TiPt5P (P4/mmm, #123) / vdW-DF-C09 / formation enthalpy: -0.67 eV atom⁻¹
AuAgCl6 (P312, #149), shear strain of +2.25% between the [0001] and [1-100] directions / PBEsol (remark: doubtful: the gap is so narrow that the bands may be crossed or inverted) / calculated band-gap energy: 0.06 eV